Si, indium–vacancy pair (V_Si–In_Si), charge -2, spin 1/2, about C2h symmetry, nucleus: Si with 4 Si at 2.35 to 2.37 Å, 2.35 Å from the atom with the most spin, mean of 4 alike; PBEsol on HSE06 geometries (remark: the isotropic part lacks core polarization); ²⁹Si isotropic hyperfine coupling constant: 0.54 MHz; silicon-29 dipolar hyperfine coupling constant (A∥ − A_iso)/2: -2.12 MHz